Computed values

DD-r²SCANH gives a S atom occupying a Cl lattice site in PbN3Cl (P2_1/m, monoclinic) (1-in-6 replacement) (remark: doubtful) a net spin moment of the cell of 1 μB.